DFT results

C-face 3C-SiC(111) with a mixed termination of 1/3 CN, 1/3 NC and 1/3 P under +3% strain | LDA (remark: counted from the hydrogen-terminated face) | induced surface stress -5.20 N/m
Si(111) terminated with 1/3 ML each of CN, F and I at −1% strain | DFT (PBEsol) (remark: counted from the hydrogen-terminated face) | induced surface stress -0.311 N/m